BCFeHf in P4/nmm, #129
functional: r2SCAN meta-GGA
net magnetization: 0.0 μB/atom